Computed values

Within LDA, Al2NP [P3m1] (-2.25% biaxial strain in the (10-10) plane) is found to have an E(ε) − E(0) of 12.02 meV/atom and an average of the two in-plane principal stresses (tension taken as positive) of -5.994 GPa. CaBaF4 [R-3m] (+0.75% biaxial strain in the (11-20) plane) was studied in MACE-MPA-0 (machine-learned potential), where its E(ε) − E(0) equals 0.499 meV/atom and its average of the two in-plane principal stresses (tension taken as positive) equals 0.609 GPa. MoGeSi [I4mm] (+3% biaxial strain in the (001) plane) was studied in PET-MAD-S 1.6 (machine-learned potential), where its E(ε) − E(0) equals 34.12 meV/atom and its average of the two in-plane principal stresses (tension taken as positive) equals 12.35 GPa. tetragonal Zn3P2 (+2% biaxial strain in the (100) plane) was studied in PET-OMAD-S+D3(BJ) (machine-learned potential), where its E(ε) − E(0) equals 6.408 meV/atom and its average of the two in-plane principal stresses (tension taken as positive) equals 2.953 GPa. Cd5SeTe4 [R3m] (-1.6% biaxial strain in the (0001) plane) was studied in PBE, where its E(ε) − E(0) equals 3.845 meV/atom and its average of the two in-plane principal stresses (tension taken as positive) equals -1.104 GPa. InScN2 [P4/mmm] (+0.5% uniaxial strain along [001]) was studied in r2SCAN, where its E(ε) − E(0) equals 0.193 meV/atom and its uniaxial stress (+ tensile, − compressive) equals 1.191 GPa. LaBa2SbO6 [R-3] (+2.25% shear strain between [1-100] and [11-20]) was studied in r2SCAN, where its E(ε) − E(0) equals 0.915 meV/atom and its shear stress σ_s equals 0.897 GPa. Within MACE-MPA-0 (machine-learned potential), Zn4MgO5 [R3m] (-2% biaxial strain in the (10-10) plane) is found to have an E(ε) − E(0) of 5.851 meV/atom and an average of the two in-plane principal stresses (tension taken as positive) of -3.744 GPa. Within PET-MAD-S 1.6+D3(BJ) (machine-learned potential), CdI2-type MgBr2 [P-3m1] (+0.5% biaxial strain in the (0001) plane) is found to have an E(ε) − E(0) of 0.330 meV/atom and an average of the two in-plane principal stresses (tension taken as positive) of 0.393 GPa. InSc3N4 [R-3m] (-1.5% uniaxial strain along [1-100]) was studied in PBE, where its E(ε) − E(0) equals 2.998 meV/atom and its uniaxial stress (+ tensile, − compressive) equals -5.258 GPa. Sr4V3O10 [I4/mmm] (+1% biaxial strain in the (001) plane) was studied in SevenNet-l3i5 (machine-learned potential), where its E(ε) − E(0) equals 1.261 meV/atom and its average of the two in-plane principal stresses (tension taken as positive) equals 1.605 GPa. Within EAM (force field), Co2AlPb2 [P-3m1] (+2% biaxial strain in the (0001) plane, other dimensions held) is found to have an E(ε) − E(0) of 7.556 meV/atom and an average of the two in-plane principal stresses (tension taken as positive) of 2.666 GPa. PdNi3Si4 [Pm] (+2.4% uniaxial strain along [010]) was studied in MACE-MPA-0 (machine-learned potential), where its E(ε) − E(0) equals 1.347 meV/atom and its uniaxial stress (+ tensile, − compressive) equals 1.387 GPa. W2MoO9 [Cmmm] (+3% uniaxial strain along [001]) was studied in r²SCAN+rVV10, where its E(ε) − E(0) equals 22.30 meV/atom and its uniaxial stress (+ tensile, − compressive) equals 15.31 GPa. monoclinic KO3Cl [P21/m] (+2.25% shear strain between [100] and [010]) was studied in PET-MAD-S 1.6+D3(BJ) (machine-learned potential), where its E(ε) − E(0) equals 0.497 meV/atom and its shear stress σ_s equals 0.436 GPa. NiFe2B [I-4] (+1% biaxial strain in the (001) plane) was studied in SevenNet-l3i5 (machine-learned potential), where its E(ε) − E(0) equals 1.613 meV/atom and its average of the two in-plane principal stresses (tension taken as positive) equals 2.694 GPa.